We ran PBEsol on PtPd₅Ag₄ (110) (P4/mmm) (film 5.9 angstroms in thickness) and found that its surface energy σ is 1.64 J/m².
When barium hexafluoronickelate(IV) (BaNiF₆) (R3̄m) is calculated with r2SCAN+rVV10, the calculated Eg is 2.19 eV.
We ran HISS on Ca₃PdGa₃Ge₂ (101̄0) (P6̄2m) (film 17.9 angstroms in thickness) and found that its calculated Eg is 0.00 eV.
When V₉Ir (100) (C2/m) (film 6.0 angstroms in thickness) is calculated with r2SCAN (remark: doubtful), the electronic density of states near the Fermi level (within about 0.2 eV) is 0.955 states/eV per atom, the spin polarization near the Fermi level is -2.11 % and the largest atomic spin magnetic moment is 1.672 Bohr magnetons.